{"compound": "Mn3Sn", "space_group": "P63/mmc", "system": "under biaxial strain of -1% in the (0001) plane", "method": "MACE-MPA-0 (machine-learned potential)", "E_strained − E_unstrained [meV per atom]": 1.892, "average in-plane stress (tensile positive) [GPa]": -2.334}